Hf2N2O(010) slab (P21/m, #11), 3.4 Å film
functional: r2SCAN+rVV10
surface energy: 1.67 J/m²